Crystal  Space group  Case  Theory  Remark  Result
F6 Fr2 Na1 Rh1  Fm-3m, no. 225  -  r2SCAN  -  lattice parameter a 8.864 Å
S7 Se1 Ta3 W1  Cm, no. 8  neutral Vac_Ta (site 3 of 3), 36-atom supercell, referenced to the pure elements  rev-vdW-DF2  doubtful: it includes the strain energy of another functional's geometry  formation energy 5.71 eV
Co4 N1  Pm-3m, no. 221  Cd_Co (14-fold site), 6.25% Cd-doped  PBEsol  -  ⟨d⟩ from the doped site to its 2 NNs 2.119 Å; relative variation of the volume per atom 4.958 %
As3 Bi1 Li4 Mg4  P-43m, no. 215  -  PBEsol  -  hole effective mass (harmonic mean over directions) 0.216 m_e; G_Hill 32.55 GPa; Hill-averaged Young's modulus 78.50 GPa; frequency of the highest optical mode at Γ in the computed cell 409.9 cm-1; mixing energy relative to LiMgAs and LiMgBi in the F-43m structure 23.56 meV per atom; νH 0.206